* amorphous InGaZnO4 of low density (4.75 g/cm³), O atom (bonded to 1 In and 2 Ga at 1.89 to 2.22 Å), defect-free, quenched sample 4: DFT-r2SCAN (remark: such values missed their lab check; a learned potential made the glass) quadrupole coupling C_Q of ¹⁷O 4.80 MHz, field-gradient asymmetry η 0.34